First-principles data

Within r2SCAN meta-GGA, a rhenium-for-indium substitution (Re_In) (site 2 of 2) in ε-indium(II) selenide in P-6m2 (1-in-16 replacement) (remark: doubtful: it includes the strain energy of another functional's geometry) is found to have a substitutional energy of 4.04 eV.
C substituting for N in Ca2PtAuN in P4/mmm (1 in 8) was studied in PET-MAD-S 1.6 (machine-learned potential), where its substitutional energy equals 0.84 eV.